Task: estimate the PBEsol on r2SCAN+rVV10 geometries result for an O vacancy at the 180° domain boundary on the (010) plane in polar Pca2₁ Hf0.5Zr0.5O2 (with the tetragonal pattern kept and the polar layers in register, cations ordered in planes that alternate along c, at +1% biaxial strain across the polar axis, charge 0, defect at (0.25, 0.75, 0.25) of the non-polar parent's cell, 3-fold O site, one defect per 53 Å² of wall, wall moving with oxygen staying in its cation tetrahedron) (remark: not checked against measurements).
Answer: barrier for the wall to step through the defect (easier direction) 0.062 eV, barrier for the wall to step through the defect (harder direction) 0.091 eV, highest overall climb for the wall to pass the defect (easier direction) 0.247 eV, highest overall climb for the wall to pass the defect (harder direction) 0.261 eV and barrier for the same area of wall without the defect 0.179 eV